Cd4BrCl7 in Pm by rVV10 => B0 24 GPa
AlGaIn2Sb2AsP in Cm by GGA-PBEsol => B0 57 GPa
ScZrRh2 in Fm-3m by GGA-PBEsol => B0 167 GPa
Cd5S4Te in R3m by DFT-LDA => B0 63 GPa
PdMoTa4 in P4/mmm by GGA-PBEsol => B0 227 GPa
WPtBaO6 in P312 by PET-OMAD-S (machine-learned potential) => B0 91 GPa
Ta5Mo in P-3m1 by EAM (force field) => B0 203 GPa
Ti3GeO8 in C222 by r²SCAN => B0 200 GPa